{"compound": "SrHgF4", "space_group": "P4/mmm, tetragonal", "method": "BLYP", "remark": "doubtful: the cell is unstable against strain in DFT", "Hill shear modulus [GPa]": 13.69, "Young's modulus E in the Hill approximation [GPa]": 39.02, "elastic constant C11 [GPa]": 122.9, "elastic constant C12 [GPa]": 74.18, "elastic constant C13 [GPa]": 62.09, "elastic constant C33 [GPa]": 142.9}
{"compound": "Ir2CuZn4", "space_group": "Cmmm, orthorhombic", "method": "SevenNet-l3i5 (machine-learned potential)", "Hill shear modulus [GPa]": 54.82, "Young's modulus E in the Hill approximation [GPa]": 147.8, "Voigt-Reuss-Hill Poisson ratio ν_VRH": 0.348, "polycrystalline longitudinal sound velocity [km s⁻¹]": 4.588, "transverse sound velocity vt of the polycrystalline aggregate [km s⁻¹]": 2.217, "Debye temperature (elastic) [K]": 300.2}
{"compound": "CaMgSn2O6", "space_group": "Imm2, orthorhombic", "method": "rigid-ion Morse (force field)", "Hill shear modulus [GPa]": 88.79, "Young's modulus E in the Hill approximation [GPa]": 227.3, "max. Γ phonon freq. (computed cell) [cm⁻¹]": 839.3, "Voigt-Reuss-Hill Poisson ratio ν_VRH": 0.280, "polycrystalline longitudinal sound velocity [km s⁻¹]": 7.252, "transverse sound velocity vt of the polycrystalline aggregate [km s⁻¹]": 4.010}
{"compound": "SrThCl6", "space_group": "R-3", "method": "GGA-PBEsol", "Hill shear modulus [GPa]": 5.67, "Young's modulus E in the Hill approximation [GPa]": 13.86, "elastic constant C11 [GPa]": 13.87, "elastic constant C12 [GPa]": 2.14, "elastic constant C13 [GPa]": 7.14}
{"compound": "NiCuIn", "space_group": "F-43m, cubic", "method": "PET-OMat-S (machine-learned potential)", "Hill shear modulus [GPa]": 13.97, "Young's modulus E in the Hill approximation [GPa]": 39.93, "elastic constant C11 [GPa]": 113.1, "elastic constant C12 [GPa]": 84.87, "elastic constant C44 [GPa]": 13.86, "Voigt-Reuss-Hill Poisson ratio ν_VRH": 0.429}
{"compound": "AlNb2MoW2", "space_group": "C2/m, monoclinic", "method": "PET-MAD-S 1.6 (machine-learned potential)", "Hill shear modulus [GPa]": 71.24, "Young's modulus E in the Hill approximation [GPa]": 189.5, "max. Γ phonon freq. (computed cell) [cm⁻¹]": 327.0, "mixing energy relative to AlNb2Mo3 and AlNb2W3 in the Cmmm structure [meV atom⁻¹]": 9.268, "Voigt-Reuss-Hill Poisson ratio ν_VRH": 0.330, "polycrystalline longitudinal sound velocity [km s⁻¹]": 4.943}
{"compound": "stannite-type Cu2HgSiTe4", "method": "GGA-PBEsol", "Hill shear modulus [GPa]": 22.64, "Young's modulus E in the Hill approximation [GPa]": 59.88, "elastic constant C11 [GPa]": 76.00, "elastic constant C12 [GPa]": 46.17, "elastic constant C13 [GPa]": 47.18, "elastic constant C33 [GPa]": 72.41}
{"compound": "indium orthophosphate", "space_group": "F-43m, cubic", "method": "vdW-DF2", "Hill shear modulus [GPa]": 3.77, "Young's modulus E in the Hill approximation [GPa]": 11.13, "elastic constant C11 [GPa]": 81.81, "elastic constant C12 [GPa]": 78.53, "elastic constant C44 [GPa]": 6.50}
{"compound": "Ag2CdGeSeTe3", "space_group": "Cm", "method": "MACE-MPA-0 (machine-learned potential)", "Hill shear modulus [GPa]": 10.99, "Young's modulus E in the Hill approximation [GPa]": 29.89, "Voigt-Reuss-Hill Poisson ratio ν_VRH": 0.359, "polycrystalline longitudinal sound velocity [km s⁻¹]": 2.986, "transverse sound velocity vt of the polycrystalline aggregate [km s⁻¹]": 1.399, "Debye temperature (elastic) [K]": 147.9}
{"compound": "MgAsSe2Br", "space_group": "C2/m, monoclinic", "method": "GGA-PBEsol", "Hill shear modulus [GPa]": 19.17, "Young's modulus E in the Hill approximation [GPa]": 47.23, "Voigt-Reuss-Hill Poisson ratio ν_VRH": 0.232, "polycrystalline longitudinal sound velocity [km s⁻¹]": 3.445, "transverse sound velocity vt of the polycrystalline aggregate [km s⁻¹]": 2.035}
{"compound": "strontium thioaluminate", "space_group": "I422, tetragonal", "method": "GGA-PBEsol", "Hill shear modulus [GPa]": 24.99, "Young's modulus E in the Hill approximation [GPa]": 62.04, "elastic constant C11 [GPa]": 61.65, "elastic constant C12 [GPa]": 22.24, "elastic constant C13 [GPa]": 20.12}
{"compound": "MgZnSe2", "space_group": "R-3m", "method": "GGA-PBEsol", "Hill shear modulus [GPa]": 35.20, "Young's modulus E in the Hill approximation [GPa]": 90.90, "elastic constant C11 [GPa]": 123.7, "elastic constant C12 [GPa]": 51.80, "elastic constant C13 [GPa]": 42.41}
{"compound": "GaAl3N2P2", "space_group": "Cmm2, orthorhombic", "method": "MACE-MPA-0 (machine-learned potential)", "Hill shear modulus [GPa]": 47.21, "Young's modulus E in the Hill approximation [GPa]": 124.1, "Voigt-Reuss-Hill Poisson ratio ν_VRH": 0.314, "Vickers hardness predicted by an empirical model [GPa]": 7.129, "polycrystalline longitudinal sound velocity [km s⁻¹]": 7.246, "transverse sound velocity vt of the polycrystalline aggregate [km s⁻¹]": 3.773}
{"compound": "In5P4Sb", "space_group": "R3m, rhombohedral", "method": "GGA-PBEsol", "Hill shear modulus [GPa]": 27.25, "Young's modulus E in the Hill approximation [GPa]": 70.97, "elastic constant C11 [GPa]": 100.8, "elastic constant C12 [GPa]": 42.47, "elastic constant C13 [GPa]": 34.82, "elastic constant C33 [GPa]": 111.8}
{"compound": "ZrAuAl", "space_group": "F-43m, cubic", "method": "PET-OMat-S (machine-learned potential)", "Hill shear modulus [GPa]": 47.53, "Young's modulus E in the Hill approximation [GPa]": 125.2, "elastic constant C11 [GPa]": 168.8, "elastic constant C12 [GPa]": 86.19, "elastic constant C44 [GPa]": 52.19, "Voigt-Reuss-Hill Poisson ratio ν_VRH": 0.317}
{"compound": "Zn4HgSeTe4", "space_group": "I-4", "method": "Stillinger-Weber (force field)", "Hill shear modulus [GPa]": 23.71, "Young's modulus E in the Hill approximation [GPa]": 63.05, "elastic constant C11 [GPa]": 90.56, "elastic constant C12 [GPa]": 46.72, "elastic constant C13 [GPa]": 48.88, "elastic constant C33 [GPa]": 85.17}